compound  symmetry  system  functional  remark  result
BaLa2MoO6  P21  -  DFT (r2SCAN)  -  calculated direct band gap 0.57 eV
GeTa$_{2}$O$_{7}$  Ibam  -  r2SCAN+rVV10  -  enthalpy of formation -2.67 eV atom⁻¹
BeZnS$_{2}$  R3m  -  DFT (r2SCAN)  -  K$_{0}$ 86 GPa
MoBaS$_{3}$  P321  -  DFT (r2SCAN)  -  mass per unit volume 3.90 g/cm³; energy relative to competing phases 261 meV per atom; cohesion energy 4.60 eV atom⁻¹
Zr$_{2}$NiO$_{5}$  P-1  -  r2SCAN+U  -  V/N 11.3 Å³/atom
MnCl$_{2}$  Pnnm  -  r2SCAN+rVV10  -  maximum local magnetic moment 4.40 μ_B; saturation magnetic polarisation J$_{s}$ 0.00 T; lowest energy among non-FM spin configurations, referenced to FM -56.9 meV per magnetic atom
Mg$_{2}$SrGe  P6$_{3}$/mmc  -  DFT (r2SCAN)  -  V/N 26.3 Å³/atom
MnMgLi$_{4}$N$_{4}$  I-42m  -  r2SCANh  -  enthalpy of formation -0.39 eV atom⁻¹
InAsSe$_{3}$  R-3  -  r2SCAN+rVV10  -  V/N 26.1 Å³/atom
CaSr$_{4}$Si$_{2}$  C2/m  -  DFT (r2SCAN)  the magnetic order is undecided  maximum local magnetic moment 0.09 μ_B; absolute spin polarisation at the Fermi level 9 %
TiMn2C  I4/mmm  double counting: fixed, bands: r2scan, kelvin: 600  r2SCAN+DMFT at 600 K with a fixed double counting  -  spectral weight on magnetic ions normalised to the total at the poorer edge of the DMFT energy gap, assigned 0 if there is no gap or a broad band sets it 0.00 %
MoInO$_{3}$  R3c  -  HSEsol  -  calculated direct band gap 1.73 eV; mass per unit volume 7.21 g/cm³; energy relative to competing phases 153 meV per atom
Al$_{2}$Sr$_{2}$O$_{5}$  Ima2  -  DFT (r2SCAN)  -  V/N 12.4 Å³/atom
ZrCu$_{3}$O$_{5}$  P-1  -  DFT (r2SCAN)  -  V/N 11.3 Å³/atom
AlInNi$_{2}$O$_{5}$  C2/m  -  r2SCAN+U  -  calculated direct band gap 1.76 eV
RbNa2P  Fm-3m  -  LAK  -  calculated direct band gap 1.91 eV; bandgap calculated with spin–orbit coupling (SOC) 1.89 eV
V$_{2}$LaBaO$_{6}$  P4/mmm  -  DFT (r2SCAN)  -  calculated energy gap 0.00 eV
In2WN2  Pmm2  -  r2SCAN+rVV10  -  V/N 15.2 Å³/atom
Ga$_{2}$PdO$_{5}$  Pnnm  -  DFT (r2SCAN)  -  magnetic moment per atom 0.00 Bohr magnetons per atom
Fe$_{3}$O$_{2}$F$_{5}$  P2$_{1}$/c  -  r2SCAN+U  -  enthalpy of formation -2.30 eV atom⁻¹
RuNiSr$_{4}$O$_{8}$  Cmmm  -  DFT (r2SCAN)  -  V/N 13.4 Å³/atom
Bi$_{5}$Sn$_{3}$Sc  P3m1  -  r2SCAN+rVV10  -  V/N 33.7 Å³/atom
NbAl$_{2}$O$_{5}$  P-1  -  DFT (r2SCAN)  -  mass per unit volume 4.40 g/cm³; energy relative to competing phases 72 meV per atom; cohesion energy 6.52 eV atom⁻¹
Cr$_{2}$BiO$_{5}$  P2$_{1}$/c  -  DFT (r2SCAN)  -  magnetisation with non-collinear order allowed 0.00 T; net magnetization per magnetic atom after relaxation of the spin directions 0.00 μ_B